Calculated properties

Q: What does DFT (r2SCAN) give for Co4ZnGe2 (space group #166)?
A: The modulus of the germanium nuclear quadrupole coupling e²Qq/h is 6.24 MHz and the highest nuclear quadrupole resonance frequency of germanium is 1.03 MHz.

Task: estimate the r2SCAN+rVV10 result for K6OCl4 (space group R-3c).
Answer: modulus of the oxygen nuclear quadrupole coupling e²Qq/h 0.247 MHz and highest nuclear quadrupole resonance frequency of oxygen 0.074 MHz